Computed values

At the r²SCAN level, cubic HfCo4Rh [#216] shows a plasma frequency of 3.34 eV, a v_F,rms of 2.86 ×10⁵ m/s, a ρλ of 16.5 ×10⁻¹⁶ Ω m² and a current spin polarization of 62 %.